Computed values

1. silicon/Si1−xGex (x = 0.53125) heterojunction, pseudomorphic on Si(001): HSE06 with spin–orbit coupling conduction band offset (Si0.46875Ge0.53125 relative to Si) 0.186 eV, valence band offset (Si relative to Si0.46875Ge0.53125) -0.550 eV, calculated bandgap of Si 1.12 eV, calculated bandgap of Si0.46875Ge0.53125 0.758 eV
2. Im-3m W(100) on Ibam Ba2ZnAs2(010), fit 2: r2SCAN+rVV10 (remark: this method failed a lab check: work of separation) work of separation 1.56 J m⁻²
3. calcium hydride iodide (001)/barium stannate (100) heterojunction, lattice match 3: r2SCAN+rVV10 with HSE06 band edges valence band offset (CaHI relative to BaSnO3) 0.0105 eV, conduction band offset (CaHI relative to BaSnO3) 1.34 eV
4. titanium aluminide (110) grown on magnesium oxide (100): r2SCAN+rVV10 (remark: this method failed a lab check: work of separation) work of separation 0.645 J m⁻²